formula	space group	case	experiment	functional	ΔHf [eV per atom]
As8O35SrV11	P4	-	-	r2SCAN+U	-2.08
Cr3MnO6	P21	-	-	r²SCAN	-2.32
GaAsO3	P6322	-	-	r²SCAN	-1.65
GdMgSn	I4/mmm	-	-	r²SCAN	-0.65
S7Se2	C2	-	-	r2SCAN+rVV10	0.04
Ir2SnTe	Pmmn	-	-	r²SCAN	-0.11
BaHf4S12Y2	C2/m	-	-	r2SCAN+rVV10	-2.04
SSeW	Cm	-	-	r²SCAN	-0.76
MgNi12Si12	Pmmm	no spin	-	r²SCAN	-0.41
Ni3Pt7	C2/m	-	Pt0.7Ni0.3 (alloy, Fm-3m): formation enthalpy -7.238 kJ/mol (298 K, solid solution, from solid Pt and Ni)	r²SCAN	-0.09
O9ScTa3	Pmc21	-	-	r²SCAN	-3.24
NRuSc10Sn5	Cm	-	-	r²SCAN	-0.84
Co3Ni4	I4/mmm	-	-	r²SCAN	0.00
Cd3SSe2	Immm	-	-	r2SCAN+rVV10	-0.69
Ca15O16Ru	Im-3m	-	-	r²SCAN	-3.03
AsCs3GeLi2P2	Cm	-	-	rev-vdW-DF2	-0.54
Sc2C	P-3m1	no spin	-	r²SCAN	-0.53
Al6H2Na8O27Si6	P1	-	-	r²SCAN	-2.72
Mg3Sb2	P-3m1	-	formation enthalpy -68 kcal/mol	r²SCAN	-0.50
HfNZr	P3m1	-	-	r²SCAN	-1.35
AsInTeZn	Pmn21	-	-	r2SCAN+rVV10	-0.43
AlLi7Nb2O10	P-1	-	-	r²SCAN	-2.68
Ca3NSb	P63/mmc	-	-	r²SCAN	-1.28
Al2Ga2MgSe6Te2Zn	Cmm2	-	-	r2SCAN+rVV10	-0.84
NaLiCaSiTe4	P21/m	-	-	HSE	-0.82
BiGa2LaO6	Cmc21	-	-	r²SCAN	-2.29
As2NaNi2Sb	P63/mmc	-	-	r²SCAN	-0.29
YBiO4	I41/amd	-	-	r²SCAN	-2.01
B2Os2Y	Fddd	-	-	r²SCAN	-0.54
As2Nb6S7	Cm	-	-	r²SCAN	-1.06
B12HHf4LiMg2	R3m	-	-	r²SCAN	-0.72
B2O6Sr3	R-3c	-	-	r²SCAN	-3.10